According to DFT (r2SCAN), an In atom (bonded to 5 O; 3.22 Å from the defect) at interstitial H (charge +1; as a hydroxyl; nearest metals Ga at 2.4 Å, In at 2.6 Å, Ga at 2.7 Å, In at 2.7 Å and Ga at 2.8 Å) in amorphous In-Ga-O with In:Ga = 2:1 (remark: such values missed their lab check, which had only other elements; a learned potential made the glass) has a ¹¹⁵In quadrupolar coupling constant C_Q of 341 MHz and an asymmetry parameter of the nuclear quadrupole interaction of 0.32.
According to HSE06 on r2SCAN geometries, an In atom (bonded to 5 O at 2.04 to 2.18 Å) in amorphous In-Zn-O with In:Zn = 2:1 (pristine, quenched model 5) (remark: such values missed their lab check, which had only other elements; a learned potential made the glass; the sign means little, as η is near 1) has a ¹¹⁵In quadrupolar coupling constant C_Q of 193 MHz.
At the LAK on r2SCAN geometries level, an In atom (with a share of the trapped electrons; neighbours O at 2.12, 2.14, 2.17 and 2.19 Å; nearest metal In at 3.05 Å; 2.12 Å from the defect) at an O vacancy (charge 0; the missing O was bonded to 2 In and 1 Zn; nearest metals In at 1.2 Å, In at 2.1 Å, Zn at 2.2 Å, Zn at 3.1 Å and In at 3.4 Å) in amorphous In-Zn-O with In:Zn = 5:1 (remark: such values missed their lab check, which had only other elements; a learned potential made the glass) shows a ¹¹⁵In quadrupolar coupling constant C_Q of -176 MHz and an asymmetry parameter of the nuclear quadrupole interaction of 0.59.